| compound | symmetry | case | theory | remark | result |
|---|---|---|---|---|---|
| L21 Pd2ZrIn | - | (211) surface | DFT (r2SCAN) | - | E_surf 1.62 J/m² |
| Dion–Jacobson layered perovskite CsBiNb2O7 | - | - | hybrid DFT (HSE06) | - | computed E_gap 3.96 eV |
| Sr3AgSn3 | C2/m | (10-1) surface | DFT (r2SCAN) | - | E_surf 0.63 J/m² |
| Zn8Fe4SbO4(PO4)7 | P1 | - | r2SCANh | the magnetic order is undecided | largest site-resolved magnetic moment 3.50 Bohr magnetons; saturation magnetization 0.29 T; FM stabilisation energy against the most favourable competing order 0.0 meV per magnetic atom |